First-principles data

HSE12s gives EuZn in Pnma (on the lattice of EuAg) a magnetic moment of 3.76 Bohr magnetons per atom.